{"compound": "Eu2Pb", "space_group": "Pnma", "method": "HSE", "calculated band gap [eV]": 0.00}